Simulation summary

MnCo2Pd4Pt (space group Fmm2) by MACE-MPA-0 (machine-learned potential) -> volume 14.5 Å³/atom